DFT results

crystal	case	method	remark	result
amorphous SiO2 of low density	one Ne atom, at one cell's lowest site, centred 3 Å from the nearest atom of the undisturbed glass, closest contact Ne to O 3.01 Å	r²SCAN on r²SCAN+rVV10 geometries	not checked against measurements; the glass is a bond-switching model	binding energy of the dissolved species in the host (free gas as zero, negative if bound) -0.06 eV
non-crystalline InGaZnO4	O atom (bonded to 2 Ga and 1 Zn; 3.46 Å from the defect) at an O vacancy (charge 0; the missing O was bonded to 1 Ga and 2 Zn; nearest metals Zn at 1.6 Å, Ga at 1.7 Å, Zn at 1.8 Å, Zn at 2.7 Å and Zn at 3.3 Å)	r²SCAN	such values missed their lab check; a learned potential made the glass	C_Q(¹⁷O) 4.67 MHz; η (EFG) 0.64
adsorbed SiCl4 on the hydroxylated (001) surface of monoclinic HfO2, with 7.6 bridging OH groups per nm²	associative (non-dissociative) adsorption at 0.95 nm⁻²	rev-vdW-DF2//r²SCAN+rVV10	not checked against measurements	adsorption energy (negative if bound) -1.37 eV
diamond cubic Si	substitutional titanium (TiSi), charge -1, spin 1/2, about D2d symmetry, nucleus: Si with 4 Si at 2.34 to 2.36 Å, 5.98 Å from the atom with the most spin, mean of 8 alike	PBEsol on HSE06 geometries	sensitive to the k-mesh; the isotropic part lacks core polarization	isotropic HFCC of ²⁹Si 1.71 MHz; ²⁹Si anisotropic HFCC A_aniso (A∥ = A_iso + 2A_aniso) -0.37 MHz
reaction Mo(C6H6)2* → Mo(cyclo[CCHCHCHCHCH])(C6H6)* + H* on Mo(111)	-	r²SCAN+rVV10//rev-vdW-DF2	this method puts whole depositions too far uphill	surface reaction energy ΔE, each adsorbate in its own cell -4.18 eV
fragmentation of surface-bound Ru(cyclo[CCHCHCHCHCH])(chd) into Ru(chd) and cyclo[CCHCHCHCHCH] adsorbates on ruthenium (10-11)	chd: 1,3-cyclohexadiene	optB88-vdW//rev-vdW-DF2	this method puts whole depositions too far uphill	surface reaction energy ΔE, each adsorbate in its own cell -0.17 eV
the gas-phase dissociative electron attachment e⁻ + Hf(OMe)4(PH3) → Hf(OMe)3(PH3) + OCH3⁻	-	PBE0-D3(BJ)//ωB97X-D3(BJ)	not checked against measurements	minimum energy thermochemically required for the reaction at 0 K 3.36 eV